N12-SX run on ordered Cd0.8Zn0.2Te (#82) finished: calculated lowest direct band-gap energy E_dir = 1.580 eV; vs expt.: Cd0.8Zn0.2Te (alloy, F-43m): optical gap 1.57 eV (300 K, transmission cut-on energy, optical transmission)